Q: What does r2SCAN+rVV10 with HSE06 band edges give for rhombohedral Ca2Pt3O8(0001) on top of trigonal MgCl2(0001)?
A: The valence band offset of Ca2Pt3O8 with respect to MgCl2 is 4.49 eV and the conduction band offset of Ca2Pt3O8 with respect to MgCl2 is 0.453 eV.

Q: What does HSE06 + spin-orbit coupling give for the In0.125Al0.1875Ga0.6875As/Ge heterojunction, coherently strained to (110)-oriented Ge?
A: The valence band offset of In0.125Al0.1875Ga0.6875As with respect to Ge is -0.611 eV, the theoretical band gap of In0.125Al0.1875Ga0.6875As is 1.40 eV and the theoretical band gap of Ge is 0.716 eV.

Q: What does r2SCAN+rVV10 give for cubic Ag(111)/rhombohedral RbPrSe2(0001)?
A: The shortest interatomic distance across the interface is 3.43 angstrom and the interfacial dipole is 2.23 eV.

Task: estimate the HSE06 with r2SCAN's spin-orbit shift result for 1L-Ca(OH)2/1L-WTe2.
Answer: theoretical band gap of WTe2 1.14 eV and theoretical band gap of Ca(OH)2 5.13 eV

Task: estimate the r2SCAN+rVV10 result for ZrO2(210) (polar orthorhombic hafnia structure) with a Rh(111) overlayer (remark: this method failed a lab check: a work of adhesion's change between two substrates).
Answer: work of separation 1.38 J/m2, work of adhesion (lesser of the work of separation and twice the metal surface energy) 1.38 J/m2 and wetting angle θ 119 deg

Task: estimate the r2SCAN+rVV10 with HSE06 band edges result for P63/mmc Co(0001) on R-3m SmSI(0001) (remark: this method failed a lab check: a barrier's change between two metals on one substrate; 4f levels left out).
Answer: barrier height ΦBn 0.413 eV and barrier height ΦBp 2.76 eV

Q: What does r2SCAN+rVV10 give for orthorhombic Ca3AsN(100)/tetragonal BaTiO3(110)?
A: The work of separation is 1.24 J/m2, the shortest interatomic distance across the interface is 2.22 angstrom and the interfacial dipole is -1.26 eV.

Q: What does r2SCAN meta-GGA give for Mg3ZnTe4 (P-43m)?
A: The minimum matching area on 4H-SiC(0001) within 2% lattice mismatch is 205 Å² and the strain ε of the best simple epitaxial fit to 4H-SiC(0001) is 16.4 %.

Task: estimate the r2SCAN+rVV10 result for cubic Au(110)/tetragonal MgSiAs2(101) (remark: this method failed a lab check: work of separation).
Answer: work of separation 1.72 J/m2

Q: What does r2SCAN+rVV10 give for hexagonal Ti2AlC(0001)/cubic ScPtSb(110)?
A: The shortest interatomic distance across the interface is 2.54 angstrom and the interfacial dipole is 0.842 eV.

Q: What does a dielectric-dependent hybrid + spin-orbit coupling give for the β-Ga2O3/β-Al0.75In0.25GaO3 heterojunction, coherently strained to (010)-oriented β-Al1.25Ga0.75O3 (remark: this method failed a lab check: barrier for holes)?
A: The valence band offset of β-Ga2O3 with respect to β-Al0.75In0.25GaO3 is -0.0916 eV.

Q: What does r2SCAN+rVV10 give for cubic Ag(100)/cubic V3Ge(100)?
A: The work of separation is 2.50 J/m2, the shortest interatomic distance across the interface is 2.56 angstrom and the work function of Ag minus that of V3Ge is 0.605 eV.